Calculated properties

- amorphous InGaZnO4 generated with a cooling rate of 270 K/ps, O atom (bonded to 1 In and 3 Zn; 3.06 Å from the defect) at interstitial H (charge -1; as H on metal; nearest metals In at 1.9 Å, In at 1.9 Å, Zn at 2.9 Å, Ga at 3.1 Å and Zn at 3.7 Å): LAK on r2SCAN geometries (remark: such values missed their lab check; a learned potential made the glass; usually not the lowest form at this charge; the sign means little, as η is near 1) quadrupole coupling C_Q of ¹⁷O -3.10 MHz